[MACE-MPA-0 (machine-learned potential)] 3C-carborundum, +2.4% uniaxial strain along [001], other dimensions held: energy relative to the unstrained cell = 6.387 meV/atom, uniaxial stress, positive in tension = 8.053 GPa
[SevenNet-0 (machine-learned potential)] orthorhombic Ga₃N₂As (#44), +6.75% shear strain between [100] and [010]: energy relative to the unstrained cell = 4.428 meV/atom, shear stress = 1.361 GPa
[CHGNet 0.3.0 (machine-learned potential)] Ba2Sb2O5 (P21/c), +2% biaxial strain in the (001) plane: energy relative to the unstrained cell = 3.320 meV/atom, mean in-plane stress, positive in tension = 1.314 GPa
[DFT-PBEsol] tetragonal potassium metaniobate, +1% uniaxial strain along [100]: energy relative to the unstrained cell = 1.195 meV/atom, uniaxial stress, positive in tension = 3.310 GPa
[PET-OMat-S (machine-learned potential)] monoclinic Ti₃SiO₈ (#12), +0.8% biaxial strain in the (001) plane: energy relative to the unstrained cell = 1.348 meV/atom, mean in-plane stress, positive in tension = 2.700 GPa
[DFT-PBEsol] tetragonal Zr₂Co₂In (#127), +1.5% uniaxial strain along [100]: energy relative to the unstrained cell = 1.550 meV/atom, uniaxial stress, positive in tension = 1.877 GPa
[DFT (LDA)] indium(II) selenide, two-dimensional crystal, +2% biaxial strain in its plane: energy relative to the unstrained cell = 4.615 meV/atom, mean in-plane stress, positive in tension = 0.676 N/m
[RPBE] orthorhombic Sc₂InN₃ (#71), +1.2% biaxial strain in the (001) plane: energy relative to the unstrained cell = 4.147 meV/atom, mean in-plane stress, positive in tension = 4.420 GPa